* C16H15BrN2S2 (P-1): r²SCAN+rVV10 electron DOS effective mass 4.3 m_e, N_C (300 K) 2.3e+20 per cm³, energy distance from the lowest conduction band to the next 0.06 eV, hole mass 4.1 m_e, valence band DOS mass 4.3 m_e, effective density of states in the valence band at room temperature 2.3e+20 per cm³
* Sr2EuSbBr3 (P4/mmm, #123): r²SCAN+rVV10 electron DOS effective mass 0.89 m_e, N_C (300 K) 2.1e+19 per cm³, gap to the next-higher conduction band in the same spin channel 0.00 eV, hole mass 18 m_e, valence band DOS mass 7.0 m_e, effective density of states in the valence band at room temperature 4.6e+20 per cm³
* Na3Y(CO3)3 (Ama2): DFT-r2SCAN electron DOS effective mass 0.93 m_e, N_C (300 K) 2.3e+19 per cm³, energy distance from the lowest conduction band to the next 0.19 eV, hole mass 3.6 m_e, valence band DOS mass 3.7 m_e, effective density of states in the valence band at room temperature 1.8e+20 per cm³
* Ba4Ta2O9 (C2/c, #15): DFT-r2SCAN electron DOS effective mass 1.2 m_e, N_C (300 K) 3.4e+19 per cm³, energy distance from the lowest conduction band to the next 0.12 eV, hole mass 3.5 m_e, valence band DOS mass 5.5 m_e, effective density of states in the valence band at room temperature 3.3e+20 per cm³
* Li8CeS6 (R-3, #148): DFT-r2SCAN electron DOS effective mass 42 m_e, N_C (300 K) 6.9e+21 per cm³, energy distance from the lowest conduction band to the next 0.13 eV, hole mass 3.2 m_e, valence band DOS mass 8.0 m_e, effective density of states in the valence band at room temperature 5.7e+20 per cm³
* Rb3Bi2NpS6 (C2/m, #12): r²SCAN+rVV10 electron DOS effective mass 1.2 m_e, N_C (300 K) 3.5e+19 per cm³, gap to the next-higher conduction band in the same spin channel 0.43 eV, hole mass 43 m_e, valence band DOS mass 12 m_e, effective density of states in the valence band at room temperature 1e+21 per cm³
* monoclinic WO3 (P2_1/c, #14): DFT-r2SCAN electron DOS effective mass 1.5 m_e, N_C (300 K) 4.4e+19 per cm³, energy distance from the lowest conduction band to the next 0.00 eV, hole mass 3.0 m_e, valence band DOS mass 7.2 m_e, effective density of states in the valence band at room temperature 4.9e+20 per cm³
* Sr3BiV3O12 (C2/m, #12): DFT-r2SCAN electron DOS effective mass 3.3 m_e, N_C (300 K) 1.5e+20 per cm³, energy distance from the lowest conduction band to the next 0.00 eV, hole mass 3.2 m_e, valence band DOS mass 4.5 m_e, effective density of states in the valence band at room temperature 2.4e+20 per cm³
* PbPdTeO6 (P-31c, #163): DFT-r2SCAN electron DOS effective mass 6.4 m_e, N_C (300 K) 4e+20 per cm³, energy distance from the lowest conduction band to the next 0.01 eV, hole mass 1.0 m_e, valence band DOS mass 1.1 m_e, effective density of states in the valence band at room temperature 2.7e+19 per cm³
* RbAgTcCl6 (P-31c, #163): r²SCAN+rVV10 electron DOS effective mass 9.6 m_e, N_C (300 K) 7.4e+20 per cm³, gap to the next-higher conduction band in the same spin channel 0.00 eV, valence band DOS mass 23 m_e, effective density of states in the valence band at room temperature 2.7e+21 per cm³, energy separation to the next valence band of the same spin 0.00 eV
* RbPO3 (Pnma, #62): DFT-r2SCAN electron DOS effective mass 0.51 m_e, N_C (300 K) 9.2e+18 per cm³, energy distance from the lowest conduction band to the next 0.91 eV, hole mass 7.0 m_e, valence band DOS mass 13 m_e, effective density of states in the valence band at room temperature 1.2e+21 per cm³
* Fr2RbMnO4 (Imm2): r²SCAN+U electron DOS effective mass 4.4 m_e, N_C (300 K) 2.3e+20 per cm³, gap to the next-higher conduction band in the same spin channel 0.10 eV, hole mass 21 m_e, valence band DOS mass 16 m_e, effective density of states in the valence band at room temperature 1.7e+21 per cm³
* CsK2AgBr4 (Cmcm, #63): r²SCAN+rVV10 electron DOS effective mass 0.44 m_e, N_C (300 K) 7.4e+18 per cm³, energy distance from the lowest conduction band to the next 0.33 eV, hole mass 3.0 m_e, valence band DOS mass 4.8 m_e, effective density of states in the valence band at room temperature 2.6e+20 per cm³
* glaserite-type K3TmV2O8: DFT-r2SCAN electron DOS effective mass 2.9 m_e, N_C (300 K) 1.2e+20 per cm³, energy distance from the lowest conduction band to the next 0.00 eV, hole mass 3.2 m_e, valence band DOS mass 9.2 m_e, effective density of states in the valence band at room temperature 7e+20 per cm³
* lomonosovite (Na5Ti2Si2O9(PO4)): DFT-r2SCAN electron DOS effective mass 18 m_e, N_C (300 K) 2e+21 per cm³, energy distance from the lowest conduction band to the next 0.03 eV, hole mass 12 m_e, valence band DOS mass 9.0 m_e, effective density of states in the valence band at room temperature 6.8e+20 per cm³
* Cs4CdNi3F12 (R-3m, #166): r²SCAN+U electron DOS effective mass 7.2 m_e, N_C (300 K) 4.8e+20 per cm³, gap to the next-higher conduction band in the same spin channel 0.03 eV, valence band DOS mass 20 m_e, effective density of states in the valence band at room temperature 2.2e+21 per cm³, energy separation to the next valence band of the same spin 0.00 eV